- BaCuSeO6 (P312), on the lattice of BaCuTeO6: PBEsol+DMFT largest lasting moment of a d shell in the paramagnet 0.190 μB, largest instantaneous moment of a d shell 0.945 μB, mass enhancement of the quasiparticles 1.202